Calculated properties

Formula	Space group	System	Method	Work function φ [eV]
Sr2Pd2Bi3	-	(100) film, about 11 Å thick (on the ordered crystal's own axes), with P for the outermost Bi	DFT (LDA)	2.81
(101) tetragonal YScAs surface	P4/nmm	slab thickness = 14.4 Å	DFT-r2SCAN	2.84
(11-20) trigonal EuAl2Ge2 surface	P-3m1	slab thickness = 6.3 Å	DFT-r2SCAN	3.91
WRh8	-	film, in (110) orientation,, ~11 Å thick ({100} of the parent cubic lattice), outermost Rh replaced by Pd	DFT-r2SCAN	4.66
(100) tetragonal Sc4Ga2O surface	I4/mmm	slab thickness = 10.4 Å	r2SCAN+D3(BJ)-ATM	3.19
(100) tetragonal CaNiSi3 surface	I4mm	slab thickness = 4.0 Å	DFT (LDA)	4.07
(100) monoclinic Pd8Cu2In surface	C2/m	slab thickness = 19.8 Å	DFT-PBEsol	4.91
(010) monoclinic Zr3CoBi surface	P2_1/m	slab thickness = 7.9 Å	AM05	3.16